Computed values

Crystal & System & Functional & Remark & Result \\
\hline
In2O3 (amorphous) & O atom (bonded to 4 In; 3.56 Å from the defect) at an O vacancy (charge 0; the missing O was bonded to 4 In; nearest metals In at 2.0 Å, In at 2.2 Å, In at 2.5 Å, In at 2.5 Å and In at 3.4 Å) & r2SCAN & not checked against measurements; a learned potential made the glass; it may ionize in a larger cell; with the core hole its sign may differ & initial-state O 1s binding-energy shift (relative to its element's mean in the defect-free film) -0.07 eV; initial-state O 1s binding-energy shift (relative to the same atom without the defect) -0.12 eV \\
InGaZnO4 (amorphous) & O atom (bonded to 1 In and 2 Ga; 3.03 Å from the defect) at an O vacancy with one H 3.5 Å away (charge -1; as H on metal; the missing O was bonded to 3 In and 1 Ga; the metals nearest to the vacant site are In at 1.6 Å, In at 1.8 Å, In at 2.2 Å, Zn at 3.5 Å and Ga at 3.6 Å) & r2SCAN & not checked against measurements; a learned potential made the glass; metals trap two of the electrons, and in HSE06 such forms are almost never as stable as charge +1; without the cell's charged background, about 0.2 eV higher per unit of positive charge; with the core hole its sign may differ & initial-state O 1s binding-energy shift (relative to its element's mean in the defect-free film) 0.20 eV; initial-state O 1s binding-energy shift (relative to the same atom without the defect) 0.11 eV \\
a-In-Zn-O (cation ratio In:Zn = 2:1) & O atom (bonded to 1 In and 2 Zn; 3.26 Å from the defect) at interstitial H (charge +1; as a hydroxyl; nearest metals Zn at 2.4 Å, In at 2.6 Å, Zn at 2.8 Å, In at 2.9 Å and In at 2.9 Å) & r2SCAN & not checked against measurements; a learned potential made the glass; without the cell's charged background, about 0.2 eV higher per unit of positive charge; with the core hole its sign may differ & initial-state O 1s binding-energy shift (relative to its element's mean in the defect-free film) -0.10 eV; initial-state O 1s binding-energy shift (relative to the same atom without the defect) 0.15 eV \\
In-Ga-Zn oxide (amorphous, 3:1:1 metal atomic ratio) & O atom (bonded to 4 In; 2.75 Å from the defect) at an O vacancy with one H 3.9 Å away (charge +1; as H on metal; the missing O was bonded to 1 In and 3 Zn; the metals nearest to the vacant site are Zn at 2.0 Å, Zn at 2.1 Å, Zn at 2.4 Å, In at 2.5 Å and In at 3.0 Å) & r2SCAN & not checked against measurements; a learned potential made the glass; without the cell's charged background, about 0.2 eV higher per unit of positive charge; with the core hole its sign may differ & initial-state O 1s binding-energy shift (relative to its element's mean in the defect-free film) -0.12 eV; initial-state O 1s binding-energy shift (relative to the same atom without the defect) -0.13 eV \\
amorphous In-Zn oxide (In:Zn = 5:1) & O atom (bonded to 3 In and 1 Zn; to 3 In without the defect; 3.83 Å from the defect) at interstitial H (charge -1; as a hydroxyl; nearest metals In at 2.6 Å, In at 3.0 Å, In at 3.0 Å, In at 3.3 Å and In at 3.3 Å) & r2SCAN & not checked against measurements; a learned potential made the glass; the structure isn't a minimum in HSE06; it may ionize in a larger cell; metals trap two of the electrons, and in HSE06 such forms are almost never as stable as charge +1; includes a lasting rearrangement of the glass; without the cell's charged background, about 0.2 eV higher per unit of positive charge; with the core hole its sign may differ & initial-state O 1s binding-energy shift (relative to its element's mean in the defect-free film) 0.62 eV; initial-state O 1s binding-energy shift (relative to the same atom without the defect) 0.83 eV \\
amorphous In-Ga oxide (In:Ga = 1:1) & O atom (neighbours In at 2.13 Å (which has 6 O), In at 2.14 Å (5 O), In at 2.16 Å (6 O)), defect-free, quenched sample 5 & r2SCAN & not checked against measurements; a learned potential made the glass & initial-state O 1s binding-energy shift (relative to its element's mean in the defect-free film) -0.35 eV \\
a-In-Ga-O (cation ratio In:Ga = 1:2) & O atom (bonded to 3 In and 1 Ga; 3.49 Å from the defect) at interstitial H (charge +1; as a hydroxyl; nearest metals Ga at 2.4 Å, In at 2.6 Å, In at 2.7 Å, In at 2.9 Å and Ga at 3.1 Å) & r2SCAN & not checked against measurements; a learned potential made the glass; without the cell's charged background, about 0.2 eV higher per unit of positive charge; with the core hole its sign may differ & initial-state O 1s binding-energy shift (relative to its element's mean in the defect-free film) 0.34 eV; initial-state O 1s binding-energy shift (relative to the same atom without the defect) 0.29 eV \\
In-Ga-Zn oxide (amorphous, 10:1:1 metal atomic ratio) & O atom (bonded to 2 In and 1 Zn; 3.05 Å from the defect) at an O vacancy holding two H (charge +2; as one H on metal and a hydroxyl; the missing O was bonded to 3 In and 1 Ga; nearest metals Ga at 1.8 Å, In at 2.2 Å, In at 2.5 Å, In at 2.8 Å and In at 3.6 Å) & r2SCAN & not checked against measurements; a learned potential made the glass; includes a lasting rearrangement of the glass; without the cell's charged background, about 0.2 eV higher per unit of positive charge; with the core hole its sign may differ & initial-state O 1s binding-energy shift (relative to its element's mean in the defect-free film) -0.03 eV; initial-state O 1s binding-energy shift (relative to the same atom without the defect) 0.09 eV \\
a-In-Ga-O (cation ratio In:Ga = 2:1) & O atom (bonded to 3 In and 1 Ga; 2.75 Å from the defect) at an O vacancy (charge +2; the missing O was bonded to 4 In; nearest metals In at 2.3 Å, In at 2.4 Å, In at 2.5 Å, In at 2.8 Å and In at 3.0 Å) & r2SCAN & not checked against measurements; a learned potential made the glass; without the cell's charged background, about 0.2 eV higher per unit of positive charge; with the core hole its sign may differ & initial-state O 1s binding-energy shift (relative to its element's mean in the defect-free film) 0.57 eV; initial-state O 1s binding-energy shift (relative to the same atom without the defect) 0.14 eV \\
In-Ga-Zn oxide (amorphous, 2:1:3 metal atomic ratio) & O atom (bonded to 1 In and 3 Zn; 3.81 Å from the defect) at an O vacancy holding one H (charge +1; as H on metal; the missing O was bonded to 2 In and 2 Zn; nearest metals Zn at 1.8 Å, In at 2.0 Å, In at 2.5 Å, Zn at 2.7 Å and In at 3.5 Å) & r2SCAN & not checked against measurements; a learned potential made the glass; without the cell's charged background, about 0.2 eV higher per unit of positive charge; with the core hole its sign may differ & initial-state O 1s binding-energy shift (relative to its element's mean in the defect-free film) 0.63 eV; initial-state O 1s binding-energy shift (relative to the same atom without the defect) 0.22 eV \\
a-In-Ga-O (cation ratio In:Ga = 1:5) & O atom (bonded to 3 Ga; 2.81 Å from the defect) at an O vacancy (charge +2; the missing O was bonded to 3 Ga; nearest metals Ga at 1.8 Å, Ga at 2.0 Å, Ga at 2.3 Å, Ga at 2.5 Å and Ga at 3.2 Å) & r2SCAN & not checked against measurements; a learned potential made the glass; includes a lasting rearrangement of the glass; without the cell's charged background, about 0.2 eV higher per unit of positive charge; with the core hole its sign may differ & initial-state O 1s binding-energy shift (relative to its element's mean in the defect-free film) 0.60 eV; initial-state O 1s binding-energy shift (relative to the same atom without the defect) 0.41 eV \\
a-Ga-Zn-O (cation ratio Ga:Zn = 2:1) & O atom (bonded to 2 Ga and 1 Zn; 2.85 Å from the defect) at interstitial H (charge -1; as H on metal; nearest metals Ga at 1.6 Å, Ga at 2.0 Å, Ga at 2.5 Å, Ga at 3.1 Å and Zn at 3.4 Å) & r2SCAN & not checked against measurements; a learned potential made the glass; usually not the lowest form at this charge; without the cell's charged background, about 0.2 eV higher per unit of positive charge; with the core hole its sign may differ & initial-state O 1s binding-energy shift (relative to its element's mean in the defect-free film) 0.17 eV; initial-state O 1s binding-energy shift (relative to the same atom without the defect) 0.17 eV \\